[HISS] C dangling bond (backed by three C, a C on a Si site of the top layer) with Sb in place of the C near the interface of SiO2 on the polar faces of 4H-SiC (model 4), interface 1 (SiO2 on the silicon face, (0001), of 4H-SiC), 1.1 Å into the 4H-SiC (remark: one site in one model; shallow levels aren't counted): trap charge state in equilibrium with EF at Ev of 4H-SiC = 1 e, stable charge state at the CBM of 4H-SiC = 0.00 e